Calculated properties

formula	symmetry	system	functional	remark	A_iso(¹⁹⁷Au) [MHz]	dipolar part T of the ¹⁹⁷Au hyperfine coupling (A∥ = a_iso + 2T) [MHz]
beta-silicon nitride	-	Au_Si defect, charge +1, spin 1, about C1 symmetry, nucleus: Au with 4 N at 1.94 to 2.14 Å, part of the defect, 1.94 Å from the atom with the most spin	DD-PBE0 on HSE06 geometries	transition-metal guests' couplings missed their lab check; the orbital term is left out, and may be large	-83.0	9.31
diamond cubic silicon	#227	B_Si–Au_Si pair, charge 0, spin 1, about C1 symmetry, nucleus: Au with 1 B at 2.27 Å and 3 Si at 2.47 to 2.49 Å, part of the defect, 2.27 Å from the atom with the most spin	DD-PBE0 on HSE06 geometries	transition-metal guests' couplings missed their lab check; the ground state is unsure; the orbital term is left out, and may be large	13.1	-7.96
monoclinic hafnia	#14	Au_Hf defect, charge +2, spin 1/2, about C1 symmetry, nucleus: Au with 6 O at 1.96 to 2.07 Å, part of the defect, 2.86 Å from the atom with the most spin	hybrid DFT (HSE06)	transition-metal guests' couplings missed their lab check	-3.27	0.11